Compound & Space group & System & Theory & Remark & Axial hyperfine parameter b of ⁹¹Zr (defined by A∥ = a + 2b) [MHz] \\
\hline
monoclinic zirconia & P2$_{1}$/c & germanium substitutional on zirconium complexed with a missing oxygen atom (Ge$_{\mathrm{Zr}}$–v$_{\mathrm{O}}$), charge -1, spin 1/2, on the O site with 3 Zr at a mean 2.09 Å, about C1 symmetry, nucleus: Zr with 6 O at 2.03 to 2.19 Å, 3.5 Å from the atom with the most spin & PBEsol on HSE06 geometries & the isotropic part lacks core polarization & -5.02 \\